According to r2SCAN+rVV10 with HSE06 band edges, rhombohedral Ga2O3(01-12) on a hexagonal GaN(11-20) substrate has a valence offset (film less substrate) of -1.66 eV and a conduction offset (film less substrate) of -0.222 eV. In experiments on the interface of GaN with Ga2O3, the valence band offset is 1.4 eV (GaN's edge is the higher, polycrystalline Ga2O3, by oxidation, XPS Kraut method) and the conduction band offset is 0.3 eV (Ga2O3's edge is the higher, electron-beam evaporated Ga2O3, XPS). At the r²SCAN level, Ge(001) with an YSi overlayer shows an interface energy of -0.0648 J/m². According to r2SCAN+rVV10, a film of monoclinic Ni3Sn4(100) on orthorhombic InOF(100) (remark: this method failed a lab check: work of separation) has a work of separation of 1.89 J/m². At the r²SCAN level, orthorhombic V2SiO4 (space group Cmmm, No. 65) shows a density of 4.41 g/cm³, an energy above competing phases of 118 meV/atom and a cohesive energy of 6.13 eV/atom.